First-principles data

Compound & Space group & Case & Theory & Result & experiment \\
\hline
wurtzite AlAs & P63mc & at 1 GPa & DFT-r2SCAN & frequency of the lowest Γ-point optical mode (negative values denote imaginary frequencies) 75.31 1/cm; directionally averaged lattice thermal conductivity κ$_L$ at 300 K 91.02 W m⁻¹ K⁻¹; κ$_L$ perpendicular to c at 300 K 91.67 W m⁻¹ K⁻¹; lattice thermal conductivity κ$_L$ along c at 300 K 89.74 W m⁻¹ K⁻¹; average κ$_L$ at 300 K (isotopically pure) 91.02 W m⁻¹ K⁻¹ & AlAs (F-43m) at ambient pressure: thermal conductivity = 84 W/(m K) (bulk, approximate value); AlAs (sphalerite, F-43m) at ambient pressure: thermal conductivity = 84 W/(m K) (300 K); AlAs (zincblende, F-43m) at ambient pressure: thermal conductivity = 0.8 W/(cm K), or 80 W/(m K) \\
MgSc$_2$Pd$_3$ & P4/mmm & at 5 GPa & DFT-PBEsol & frequency of the lowest Γ-point optical mode (negative values denote imaginary frequencies) 91.14 1/cm & - \\
ScAuC$_2$ & Amm2 & - & DFT-PBEsol & frequency of the lowest Γ-point optical mode (negative values denote imaginary frequencies) 87.12 1/cm & - \\
Ga$_2$AlP$_2$As & P$\bar{3}$m1 & on the lattice of In2AlP2As & PET-OMat-S (machine-learned potential) & frequency of the lowest Γ-point optical mode (negative values denote imaginary frequencies) -76.49 1/cm & - \\
Sr$_5$Se$_4$Te & Immm & - & DFT-r2SCAN & frequency of the lowest Γ-point optical mode (negative values denote imaginary frequencies) 57.64 1/cm; relative permittivity ε$_r$ (electronic contribution, averaged over directions) 4.836; orientationally averaged refractive index in the long-wavelength limit 2.199 & - \\
La$_2$HfZrO$_7$ & Cm & at 5 GPa & DFT-r2SCAN & frequency of the lowest Γ-point optical mode (negative values denote imaginary frequencies) 99.91 1/cm; relative permittivity ε$_r$ (electronic contribution, averaged over directions) 4.808; orientationally averaged refractive index in the long-wavelength limit 2.193 & - \\
MgPd$_5$ & Cmmm & -1.2% biaxial strain in the (001) plane & EAM (force field) & frequency of the lowest Γ-point optical mode (negative values denote imaginary frequencies) 102.2 1/cm & - \\
Rb$_2$AuCl & Cmcm & +2.4% uniaxial strain along [010], other dimensions held & DFT-r2SCAN & frequency of the lowest Γ-point optical mode (negative values denote imaginary frequencies) 23.90 1/cm & - \\